1. Li2S [Pn-3m]: DFT (PBE) theoretical minimum vertical band gap 3.215 eV
2. BaCaZr₂O₆ [P4/mmm]: PBE0@PBE theoretical minimum vertical band gap 6.156 eV